Calculated properties

Compound & Symmetry & Functional & Lowest optical phonon at the zone centre (negative if imaginary) [cm⁻¹] \\
\hline
AlB$_{2}$P$_{2}$Sb & P3m1 & r2SCAN meta-GGA & 102.2 \\